compound; functional; remark; V_doped − V_undoped [Å³]; post-dopant-removal residual energy [eV]; residual volume change after dopant removal (absolute value) [Å³]
As substituting for Si in plane 4 (site 1, 4 Si neighbors) at the a-Ni₀.₅₀Si₀.₅₀/Si interface, sample 1; DFT-r2SCAN; -; 2.20; 0.00024; 0.22
substitutional phosphorus impurity at the amorphous-Pt₀.₅₀Si₀.₅₀-on-Si contact (sample 2, atomic plane 1, Si site 3, first shell of 2 Pt and 2 Si); DFT-r2SCAN; -; 0.257; 0.00024; 0.070
selenium substituted for silicon at site 3 (next to 2 Ge and 2 Si) in atomic plane 4 of wide sample 3 of an amorphous Ti₀.₅₀(Si,Ge)0.50 contact on Si₀.₅Ge₀.₅; DFT-r2SCAN; -; 6.45; 0.0015; 0.22
B dopant occupying the Ge position at site 3, next to 5 Ti and 2 Ge, within amorphous Ti₀.₅₀(Si,Ge)0.50 in contact with Si₀.₅Ge₀.₅ (sample 3); DFT-r2SCAN; -; -0.653; -0.0015; 1.0
P for Si in plane 2 (site 1, with 4 Si as neighbours) at a contact of amorphous Ti0.50Si0.50 on Si, sample 14; DFT-r2SCAN; -; -0.510; 0.00068; 0.069
C-doped a-Ti₀.₅₀(Si,Ge)0.50/Si₀.₅Ge₀.₅ contact (wide-cell sample 9, dopant on Ge site 5 in plane 2, with 3 Ge and 1 Si neighbors); DFT-r2SCAN; -; -14.4; 0.0021; 0.061
S_Ge in the film at the a-Ni₀.₅₀Ge₀.₅₀/Ge interface (sample 3, site 2, neighbors: 2 Ni, 3 Ge); DFT-r2SCAN; -; -3.85; 0.00065; 0.045
As_Si in the film at the a-Ti₀.₅₀Si₀.₅₀/Si interface (sample 6, site 11, neighbors: 5 Ti, 2 Si); DFT-r2SCAN; -; 1.92; 0.0014; 0.20
Al for Si in plane 3 (site 1, with 4 Si as neighbours) at a contact of amorphous Ti0.50Si0.50 on Si, sample 14; DFT-r2SCAN; the film changed; 6.08; -0.086; 4.4
wide sample 10 of the Si/amorphous Ti₀.₅₀Si₀.₅₀ junction with Si replaced by S at site 8 of the film (coordination shell of 5 Ti and 4 Si); DFT-r2SCAN; -; 1.24; -1e-05; 0.17
In in a void of the film (site 2, with 1 Mo and 7 Si as neighbours) at a contact of amorphous Mo0.33Si0.67 on Si, sample 3; DFT-r2SCAN; -; 9.14; 0.00015; 0.044
P substituting for Si in atomic plane 2 of the interface between amorphous Ti₀.₅₀(Si,Ge)0.50 and Si₀.₅Ge₀.₅ (site 2, coordinated by 2 Ge and 2 Si, sample 12); DFT-r2SCAN; -; 0.611; 0.00098; 0.17
Se for Si in plane 1 (site 1, with 4 Si as neighbours) at a contact of amorphous Ti0.33Si0.67 on Si, sample 2; DFT-r2SCAN; -; 8.91; 0.00024; 0.054
wide model 3 of the a-Ti₀.₅₀Si₀.₅₀/Si interface with Ga_Si in plane 5 (site 3, 4 Si in the first shell); DFT-r2SCAN; -; 2.09; -0.00026; 0.16
As substituting for Si in atomic plane 3 of the interface between amorphous Ti₀.₅₀(Si,Ge)0.50 and Si₀.₅Ge₀.₅ (site 1, coordinated by 2 Ge and 2 Si, sample 1); DFT-r2SCAN; -; 2.78; 0.0013; 0.21
Sb for Si in plane 3 (site 4, with 4 Si as neighbours) at a contact of amorphous Ti0.50Si0.50 on Si, sample 14; DFT-r2SCAN; -; 10.0; 0.00047; 0.16
Ge-site Al impurity in the amorphous overlayer of the Ti₀.₅₀(Si,Ge)0.50/Si₀.₅Ge₀.₅ contact (wide sample #3, site #17, neighbors Ti ×5, Ge ×1, Si ×3); DFT-r2SCAN; -; 0.862; 0.00091; 0.11
S_Ge in the film at the a-Ti₀.₅₀Ge₀.₅₀/Ge interface (sample 2, site 7, neighbors: 4 Ti, 1 Ge); DFT-r2SCAN; -; -1.46; 0.00031; 0.037
C_Si in the film at the a-Ti₀.₅₀Si₀.₅₀/Si interface (sample 7, site 11, neighbors: 7 Ti, 2 Si); DFT-r2SCAN; -; -1.07; 0.0073; 2.7
a-Hf₀.₅₀Si₀.₅₀/Si contact sample 2 with interstitial Sb in the film (site 1, neighbors: 5 Hf, 5 Si); DFT-r2SCAN; -; 18.7; 0.020; 5.1
Sb substituting for Si in atomic plane 3 of the interface between amorphous Ti₀.₅₀(Si,Ge)0.50 and Si₀.₅Ge₀.₅ (site 1, coordinated by 3 Ge and 1 Si, sample 7); DFT-r2SCAN; -; 8.99; 0.00049; 0.052
B substituting for Si in plane 5 (site 2, 4 Si neighbors) at the a-Ti₀.₅₀Si₀.₅₀/Si interface, sample 10; DFT-r2SCAN; -; -10.9; 0.00085; 0.047
As substituting for Si in plane 2 (site 1, 4 Si neighbors) at the a-Co₀.₅₀Si₀.₅₀/Si interface, sample 2; DFT-r2SCAN; -; 1.99; 0.00011; 0.00034
Sb substituting for Si in plane 4 (site 1, 4 Si neighbors) at the a-Ni₀.₅₀Si₀.₅₀/Si interface, sample 1; DFT-r2SCAN; -; 7.24; 0.0014; 0.067